formula & case & functional & minimum interatomic separation between La and C [Å] & minimum interatomic separation between La and Cl [Å] \\
\hline
gaseous LaPhCl2⁺ & doublet, rearranged, cation of: dichloro(phenyl)lanthanum & ωB97X-D3(BJ) & 2.942 & 2.542 \\